First-principles data

formula; symmetry; system; theory; remark; result
N/Mo(211) with 4.1 N atoms nm⁻² adsorbed on the originally clean surface; -; in-plane supercell area: 0.97 nm2; r2SCAN+rVV10; "a rebuilt layer, which a real surface needn't reach; r2SCAN+rVV10's magnetism here may be an artefact; this method missed its lab check on level shifts"; "WF 4.37 eV; work function change relative to the unmodified surface 0.17 eV"
NbSi2; P6_222; unsupported (10-11) film with a thickness of 1.13 nm, made, atomic layers: 29, termination: Si on both faces, as-cut spacing to next Si layer: 0.67 Å; PBEsol on rescaled r2SCAN geometries; "this method missed its lab check on elements' work functions; partly reconstructed from the ideal cut"; Φ 4.95 eV
S/Au(100) with 8.9 S atoms nm⁻² adsorbed on the originally clean surface; -; in-plane supercell area: 1.34 nm2; RPBE//r2SCAN+rVV10; "a rebuilt layer, which a real surface needn't reach; r2SCAN+rVV10 missed its lab check on level shifts"; "WF 5.50 eV; work function change relative to the unmodified surface 0.65 eV"
Cu3Al; Pmmn; free-standing 1.26 nm thick (100) film, with the a axis shorter than b, 6 atomic layers; PBEsol on rescaled r2SCAN geometries; this method missed its lab check on elements' work functions; Φ 4.89 eV
initially bare NbN(100), after replacing 1.3 N per nm² by 3 Cl each; -; 0.78 nm² cell; rev-vdW-DF2//r2SCAN+rVV10; -; "WF 5.41 eV; work function change relative to the unmodified surface 1.85 eV"
an adlayer of atomic F on Al-terminated Ni2Al3(10-11); -; 1.21 nm² cell; rev-vdW-DF2; the surface itself rearranges; "work function of the adsorbate-covered surface at 6.6 per nm² 4.69 eV; Bader net charge per adsorbed species (mean) at 6.6/nm² -0.94 e; work function of the adsorbate-covered surface at 8.3 per nm² 5.25 eV; Bader net charge per adsorbed species (mean) at 8.3/nm² -0.93 e; work function of the adsorbate-covered surface at 10.8 per nm² 5.14 eV; Bader net charge per adsorbed species (mean) at 10.8/nm² -0.93 e"
initially bare Si-Co-Si-trilayer-terminated CoSi2(111) after adsorption of 3.6 O per nm²; -; in-plane supercell area: 1.10 nm2; r2SCAN+rVV10; a rebuilt layer, which a real surface needn't reach; "WF 5.40 eV; work function change relative to the unmodified surface 0.07 eV"
adlayer of dmap on Al/Cu-terminated θ-CuAl2(101); -; 1.88 nm² cell, dmap: 1-dimethylamino-2-propoxide; rev-vdW-DF2; "the surface itself rearranges; a forced packing, past saturation"; "work function of the adsorbate-covered surface at 4.8 per nm² 3.00 eV; Bader net charge per adsorbed species (mean) at 4.8/nm² -0.89 e"
MoP; P-6m2; free-standing 0.65 nm thick (11-20) film, 4 atomic layers, with 5.6 F atoms/nm² adsorbed in an ordered layer on the top face; r²SCAN; this method missed its lab check on elements' work functions; work function Φ averaged over both faces 5.43 eV
acac/Ir(100); -; 1.19 nm² cell, acac: acetylacetonate; rev-vdW-DF2; -; "work function of the adsorbate-covered surface at 0.8 per nm² 5.11 eV; Bader net charge per adsorbed species (mean) at 0.8/nm² -0.69 e; work function of the adsorbate-covered surface at 1.7 per nm² 4.67 eV; Bader net charge per adsorbed species (mean) at 1.7/nm² -0.73 e; work function of the adsorbate-covered surface at 2.5 per nm² 3.72 eV; Bader net charge per adsorbed species (mean) at 2.5/nm² -0.75 e"
H/ZrN(100) with 4.8 H atoms nm⁻² adsorbed on the originally clean surface; -; in-plane supercell area: 0.84 nm2; r2SCAN+rVV10; a rebuilt layer, which a real surface needn't reach; "WF 3.67 eV; work function change relative to the unmodified surface 1.39 eV"
Nb; Im-3m; freestanding nanowire (growth direction [110], diameter 1.54 nm), 48 atoms per unit cell; r²SCAN; "this method missed its lab check on elements' work functions; magnetic here, unlike the bulk, perhaps spuriously"; Φ 3.78 eV